Q: What does r2SCAN+rVV10 give for SrSbS2F [P4/nmm]?
A: The electron occupation of the 5s subshell per antimony atom is 1.9, the band center ε_5s − E_VBM of occupied Sb states is -8.81 eV, the electron occupation of the 5p subshell per antimony atom is 2.0, the band center ε_5p − E_VBM of occupied Sb states is -3.92 eV, the electron occupation of the 3p subshell per sulfur atom is 4.8 and the band center ε_3p − E_VBM of occupied S states is -2.72 eV.

Task: estimate the r2SCAN meta-GGA result for La4N2BrCl [P-6m2].
Answer: electron occupation of the 5d subshell per lanthanum atom 1.8, occupied La 5d band centre relative to EF -2.49 eV, electron occupation of the 4f subshell per lanthanum atom 0.2, occupied La 4f band centre relative to EF -2.50 eV, electron occupation of the 2p subshell per nitrogen atom 3.9 and occupied N 2p band centre relative to EF -3.46 eV